crystal, symmetry, system, theory, workfunction [eV]
TaAl, "P4/mmm, No. 123", "(110) surface plane, 11.9 Å film", PBE, 4.15
ZrTi2N2O, "I4mm, No. 107", "(110) surface plane, 4.4 Å film", PBEsol, 2.58
NbWTe3Se, -, sheet, r²SCAN, 5.06
AuSn2, Fm-3m, "(111) surface, 7.7 Å film", LDA, 4.21